First-principles data

bare ruthenium(0001) versus amorphous SiO2, OH coverage 4.1 nm⁻², initial uptake of RuO4 after the inhibitor benzotriazole (100 Pa; a full layer wherever it stays), precursor at 10 Pa by transition-state theory on optB88-vdW//r2SCAN+rVV10 (no better than guessing on published processes) (remark: r2SCAN+rVV10 missed its lab check on sticking probabilities; first steps on ideal surfaces, not a film's selectivity; one patch of a glass that a learned potential made; the limits are for a further step that takes 1 s or no time; the slab has a lower form; this approach missed its lab check on selectivity; uptake on Ru(0001) may be too high; uptake on SiO2 may be too low) => lower limit of log10 of the uptake rate on Ru(0001) over that on SiO2 (150 °C) 10.1, lower limit of log10 of the uptake rate on Ru(0001) over that on SiO2 (250 °C) 4.7, lower limit of log10 of the uptake rate on Ru(0001) over that on SiO2 (350 °C) 4.5, upper limit of log10 of the uptake rate on Ru(0001) over that on SiO2 (150 °C) 22.2, upper limit of log10 of the uptake rate on Ru(0001) over that on SiO2 (250 °C) 9.9, upper limit of log10 of the uptake rate on Ru(0001) over that on SiO2 (350 °C) 10.9
CHCHCH adsorbed on N/Ti-terminated TiN(100) by RPBE//rev-vdW-DF2 (remark: the same calculation in rev-vdW-DF2 missed its lab check) => formation energy (against CH4(g) and H2(g)) 5.47 eV
bare Ir(111), Si atom (in ClSi; bonded to Cl, and to 3 Ir of the surface) of reacted SiCl2 (split into ClSi (on Ir) and Cl (on Ir)), coverage 0.98 per nm² by RPBE ΔSCF on r2SCAN+rVV10 geometries (remark: its lab check passed, but had no case like this; other products may be lower) => core-level Si 2p3/2 binding energy (from the Fermi level, calibrated to one measured line) 99.82 eV
nonpolar orthorhombic Pbcn Hf0.5Zr0.5O2 co-doped with 6.25% V on the cation sublattice and 3.12% N on the anion sublattice, stress-free, one quasi-random Hf15Zr15V2O62N2 cell by DFT (PBEsol) (remark: not checked against measurements) => energy relative to the polar Pca21 phase 59.5 meV per formula unit
unsupported 6-cation-layer (100) slab cleaved from ferroelectric o-HfO2 (Pca21), polar axis c, with 4 H2O taken up on each face per 25 Å² cell by one-shot HSE06 on r2SCAN+rVV10 orbitals and geometries (remark: not checked against measurements; some molecules are loosely bound and turn easily; sensitive to the arrangement of H) => change in ionisation energy from the bare film (from the bulk band edge, mean of both faces) -2.41 eV
gas-phase reaction InH2(NEt2) → InH + HNEt2 by transition-state theory on ωB97M-V//PBE0-D3(BJ) (remark: not checked against measurements) => log10 of the high-pressure rate constant in s⁻¹ (200 °C) -9.4, log10 of the high-pressure rate constant in s⁻¹ (300 °C) -5.4, log10 of the high-pressure rate constant in s⁻¹ (400 °C) -2.7
amorphous In-Ga-Zn oxide (In:Ga:Zn = 1:3:2), O atom (bonded to 1 In, 2 Ga and 1 Zn; 2.50 Å from the defect) at an O vacancy (charge +2; the missing O was bonded to 2 In, 1 Ga and 1 Zn; nearest metals Ga at 2.1 Å, In at 2.3 Å, Zn at 2.5 Å, In at 2.7 Å and Ga at 3.6 Å) by r2SCAN meta-GGA (remark: such values missed their lab check; a learned potential made the glass; includes a lasting rearrangement of the glass; the sign means little, as η is near 1) => quadrupole coupling C_Q of ¹⁷O 1.17 MHz, field-gradient asymmetry η 0.92
CH3NH2 adsorbed on δ-Ni2Si(100) (b < a < c setting) with Ni termination by rev-vdW-DF2 => zero-point energy change on adsorption 0.09 eV, net Bader charge on the adsorbate 0.14 e, work function change on adsorption (one adsorbate per 1.05 nm²) -1.05 eV, highest harmonic wavenumber of the adsorbate 3417 cm-1
β-Ga2O3 (C2/m), Zn on Ga's site, charge 0, spin 1/2, on the Ga site with 4 O at a mean 1.84 Å, about Cs symmetry, nucleus: O with 3 Ga at 1.84 to 1.92 Å, 2.78 Å from the atom with the most spin, mean of 2 alike by r2SCAN on HSE06 geometries (remark: in a test radical the isotropic part was over 25% off the all-electron value) => isotropic ¹⁷O hyperfine coupling a -2.34 MHz, axial ¹⁷O hyperfine coupling b (A∥ = a + 2b) -4.54 MHz
amorphous Si3N4 with 4.3 NH2 and 4.3 NH per nm², F atom (bonded to Hf; accepting an H bond from N; F-Hf 1.95 Å) of intact adsorbed HfF4, coverage 0.86 per nm² by PBEsol ΔSCF on r2SCAN+rVV10 geometries (remark: its lab check passed, but had no case like this; one small patch, and a learned potential made the glass; the surface is metastable, as it has a lower form) => core-level F 1s binding energy (from the vacuum level of the adsorbate-free surface, calibrated to one measured line) 689.01 eV
α-cristobalite SiO2(101) with a single-silanol density of 4.9 × 10^14 cm⁻², etch step (*NH)(*O)2SiF + HF(g) + H2O(g) → (*O)2SiF2···*NH2 + H2O(g) (HF adding across the Si-N back bond, with H2O as the proton's relay; NH in place of one of the site's O neighbours), 1.63 nm² cell by HSE06-D3(BJ)//r2SCAN+rVV10 (remark: r2SCAN+rVV10 missed its lab check on barriers) => activation barrier (from the adsorbed state) 1.02 eV, transition-state energy (relative to the separated reactants) -0.12 eV, reverse barrier (from the adsorbed products) 0.78 eV
monoclinic P21/c Hf0.5Zr0.5O2 with 18.8% cation-site Al doping and 4.69% of O sites vacant for charge compensation, stress-free, one quasi-random Hf13Zr13Al6O61 cell by r2SCAN+rVV10 (remark: not checked against measurements) => mean optical permittivity 4.44
gaseous In(EtCp)Me, name: (ethylcyclopentadienyl)(methyl)indium by ωB97M-V//ωB97X-D3(BJ) => In 5s share of the extra electron's orbital in the rearranged anion 35 %, C 2p share of the extra electron's orbital in the rearranged anion 30 %, In 5p share of the extra electron's orbital in the rearranged anion 24 %, C 2s share of the extra electron's orbital in the rearranged anion 4 %, share of the extra electron's orbital in the rearranged anion that lies outside the free atoms' occupied shells 4 %, root-mean-square radius of the extra electron's orbital in the rearranged anion 2.2 Å
CuAl(111) slab (C2/m), outer planes as cut: AlCu/Cu/Al2/Cu2 at depths of 0.0/0.3/1.1/1.4 Å, axes: 12.1 × 4.1 × 6.9 Å by r2SCAN+rVV10//rev-vdW-DF2 (remark: not checked against measurements) => surface energy 1.8 J/m²
2H-WSe2 (P63/mmc), I on Se's site, with the pure elements as reservoirs by HSE06 hybrid DFT (remark: not checked against measurements) => formation energy with Fermi level in mid gap 2.14 eV, most stable charge with Fermi level in mid gap 1 e, formation energy with Fermi level at valence band top (charge +1) 1.38 eV, formation energy with Fermi level at valence band top (charge 0) 2.61 eV
amorphous InGaZnO4 with 6.9 OH per nm², Si atom (bonded to 3 C, and to O of the surface) of intact adsorbed SiMe3Cl, coverage 0.86 per nm² by HSE06 ΔSCF on r2SCAN+rVV10 geometries (remark: its lab check passed, but had no case like this; one small patch, and a learned potential made the glass; the surface is metastable, as it has a lower form; partly dissociated, with a bond stretched by over 18%; at best metastable, as a reacted form is lower) => core-level Si 2p3/2 binding energy (from the vacuum level of the adsorbate-free surface, calibrated to one measured line) 105.88 eV
Zr(N(CH3)2)2 adsorbed on Si-terminated ZrSi2(021) (axes c < a < b) by optB88-vdW//rev-vdW-DF2 (remark: the same calculation in rev-vdW-DF2 missed its lab check) => formation energy (against Zr(s), CH4(g), NH3(g) and H2(g)) 0.75 eV
gas-phase reaction CH3C(CH3)O → CH3C(CH2)O + H by a collision-limit estimate on CCSD(T)//PBE0-D3(BJ) with Lindemann falloff (remark: not checked against measurements) => log10 of an upper bound on the rate constant in s⁻¹ (300 °C, in 100 Pa of N2) -19.8
SiMe3(NEt2) adsorbed on bare RuO2(110), coverage 0.85 per nm², intact by r2SCAN+rVV10 (remark: this method missed its lab check; the slab's magnetism is unchecked; the slab's magnetism is probably much exaggerated; at best metastable, as a reacted form is lower in r2SCAN+rVV10) => adsorption energy (negative if bound) -1.62 eV
NaPt3B (P6/mmm), r2SCAN structure by DFT (PBEsol) => ballistic conductance per area (across the (0001) plane) 0.575 ×10¹⁵ S/m², ballistic conductance per area (across the (10-10) plane) 0.521 ×10¹⁵ S/m², ballistic conductance per area (across the (11-20) plane) 0.546 ×10¹⁵ S/m², ballistic conductance per area (across the (10-11) plane) 0.603 ×10¹⁵ S/m²
wurtzite AlN with 8.33% Gd on the cation sublattice, (0001) film at +3% biaxial strain, one quasi-random Al44Gd4N48 cell by r2SCAN meta-GGA (remark: the same calculation in r2SCAN+rVV10 missed its lab check) => optical permittivity perpendicular to c 4.58, optical permittivity along c 4.70
the aqueous cleavage of the Si-O bond of Si(OSiH3)F2-OSiH3 (a cluster model of SiO2) by HF with H3PO4, 3 further explicit waters, etchant at 1 mol/L, its parts already together, associative path by B3LYP-D4/C-PCM (remark: this method missed its lab check) => Gibbs energy rise at 25 °C (between the two points that set ωB97M-V's barrier) 56.7 kJ/mol
single Ga-for-Nb substitution 0.7 Å under the terminating Si plane of NbSi2(10-12) by BEEF-vdW on rescaled rev-vdW-DF2 geometries (remark: the same calculation in rev-vdW-DF2 missed its lab check on pure metals) => substitution energy (Ga taken from gaseous GaH3 minus 3/2 H2, Nb returned to solid Nb) 0.12 eV, segregation energy (from the like site 4.1 Å deep, negative if this site is favored) -2.48 eV
Si3H8(ads) → SiH3SiHSiH3(ads) + H(ads) on hexagonal MoSi2(10-11) (Si termination) by optB88-vdW//rev-vdW-DF2 (remark: not checked against measurements) => reaction energy (each species adsorbed separately) -1.01 eV